Calculated properties

r2SCAN predicts that substitutional manganese on the aluminum site in MoSi2-type Au₂Al (1 in 9) has a density of states within about 0.4 eV of the Fermi level of 0.231 states/eV per atom, a spin polarisation near the Fermi level of 3.29 %, a net spin moment of the cell of 4.098 μB and a largest spin moment on one atom of 3.996 μB.
HSE06 predicts that substitutional arsenic on the aluminum site in Ti₃AlC₂ MAX phase (1 in 8) has a substitution energy of -0.81 eV.
r2SCAN gives substitutional tantalum on the scandium site in CrB-type ScSi (Cmcm, no. 63) (1 in 14) a substitution energy of 0.98 eV.
PBEsol predicts that an intermetallic Sc₂Pd₂Sn(100) slab (P4/mbm, no. 127) (15.0 Å film) has a density of states within about 0.2 eV of the Fermi level of 0.528 states/eV per atom.
HSE06 predicts that Ni substituting for Pd (site 3 of 3) in Pd5Zn6 (C2/m) (1 in 15) has a density of states within about 0.4 eV of the Fermi level of 0.241 states/eV per atom.
PET-OMAD-S (machine-learned potential) predicts that intermetallic Sc₅Al₃ (P4/mmm, no. 123) has a formation energy of -0.33 eV per atom.
rVV10 gives ordered Hf₀.₈Zr₀.₂S₁.₂Se₀.₈ (P3m1, no. 156) a calculated widest gap near the Fermi level of 0.573 eV and a calculated gap between filled and empty levels of 0.573 eV.
PBEsol gives a neutral strontium self-interstitial in Sr₂AuGa₄Ge₃ (strontium gold gallium germanide) (P-4m2, no. 115) (40-atom cell, from the pure elements) (remark: doubtful) a formation energy of 1.62 eV.
PBEsol predicts that the (10-10) surface of Ba2LaAg6 (P6/mmm) (7.2 Å film) has a work function of 2.94 eV.
PBEsol predicts that the (100) surface of YHf2Zr3N6 (C2/m) (6.9 Å film) has a surface energy of 1.70 J/m².
r2SCAN predicts that Y₃Au₃Ag₃InGa₂ (Imm2, no. 44) has a density of states within about 0.4 eV of the Fermi level of 0.343 states/eV per atom and a highest zone-centre vibration of the computed cell of 182.9 cm⁻¹.
r2SCAN predicts that calcium on a lattice site (site 2 of 2) in 4H-Ag (P6₃/mmc, no. 194) (1 in 36) (remark: doubtful) has a substitution energy of -0.58 eV.
HSE06 gives K₉Ba₉Sb₈Te (P1, no. 1) (middle pair) (remark: doubtful: the k-mesh, or the interpolation on it, may be too coarse) a calculated widest gap near the Fermi level of 1.115 eV.
PBEsol gives substitutional nitrogen on the oxygen site (site 2 of 2) in SnO (tin oxide) (P2₁2₁2₁, no. 19) (1 in 16) a calculated gap between filled and empty levels of 0.000 eV.
LDA gives neutral titanium on the ruthenium site in intermetallic TiRuAl₂ (F-43m, no. 216) (32-atom cell, from the pure elements) (remark: doubtful: it includes the strain energy of another functional's geometry) a formation energy of 2.39 eV.
r2SCAN+D3(BJ) gives an isolated sheet of InGa₅Te₃Se₃ (Cm, no. 8) (2 layers) (remark: doubtful) an electron affinity of 3.56 eV.
WC predicts that the (100) surface of Ta6WC7 (C2/m) (9.8 Å film) has a density of states within about 0.2 eV of the Fermi level of 0.396 states/eV per atom.
r2SCAN gives Ti₅SiO₁₂ (P1, no. 1) (remark: doubtful) a hole mass (harmonic mean over directions) of 2.580 m_e.
TASK predicts that MoO2 (Fm-3m) has a net magnetic moment of 0.67 μB per atom.
r2SCAN predicts that Pd₈Si₂S (C2/m, no. 12) has a density of states within about 0.4 eV of the Fermi level of 0.390 states/eV per atom.
r2SCAN predicts that a HgGa₄As₄S(11-20) slab (R3m, no. 160) (8.0 Å film) has an ionization potential of 5.47 eV.
PBEsol gives the (001) surface of RhIn4 (P4/mmm) (12.0 Å film) a work function of 3.84 eV.
HSE06 predicts that ordered Sn₀.₂₅Ge₀.₅Si₀.₂₅Se₂ (P2, no. 3) has a lattice constant a of 6.030 Å, a lattice constant b of 9.657 Å, a lattice constant c of 6.046 Å, a density of 4.357 g/cm³, a mean distance to the nearest neighbour of 2.344 Å and a β of the conventional cell of 90.08 °.
HLE17 predicts that Sb substituting for Te (site 3 of 4) in MgCd5Se2Te4 (P3m1) (1 in 12) (remark: doubtful: the moment doesn't fit the electron count, so bands are partly filled on this k-mesh) has a net spin moment of the cell of 0.847 μB and a largest spin moment on one atom of 0.226 μB.
r2SCAN predicts that NiGeO₃ (R-3, no. 148) (remark: doubtful) has a hole mass (harmonic mean over directions) of 4.049 m_e.
HISS gives intermetallic TaNi₂ (Fmmm, no. 69) a density of states within about 0.4 eV of the Fermi level of 0.267 states/eV per atom.
BEEF-vdW gives Ru substituting for Fe in FeCoPt2 (Cmmm) (1 in 8) a density of states within about 0.4 eV of the Fermi level of 1.009 states/eV per atom, a spin polarisation near the Fermi level of -51.60 %, a net spin moment of the cell of 42.7 μB and a largest spin moment on one atom of 3.055 μB.
LDA predicts that a Ga₂SSeTe(010) slab (Cm, no. 8) (9.7 Å film) (remark: doubtful: it includes the strain energy of another functional's geometry) has a surface energy of 0.42 J/m².
r2SCAN predicts that the (100) facet of HfCoSi (hafnium cobalt silicide) (P4/nmm, no. 129) (11.1 Å film) has a density of states within about 0.2 eV of the Fermi level of 0.654 states/eV per atom.
WC gives the (11-20) surface of RbIrTe2 (R-3m) (10.3 Å film) (remark: doubtful: it includes the strain energy of another functional's geometry) a surface energy of 0.63 J/m².
r2SCAN gives a Si(010) slab (P2₁/m, no. 11) (11.5 Å film, hydrogen-capped) a calculated smallest direct gap of 1.710 eV. As measured, bulk Si (phase not stated) has a smallest direct gap of 3.4 eV (4.2 K, at Γ point).
WC predicts that the (110) facet of TiVC (titanium vanadium carbide) (I-42d, no. 122) (4.8 Å film) (remark: doubtful: the cells may be in different spin or electronic states, so their differences needn't come from the stated change) has a work function of 2.31 eV.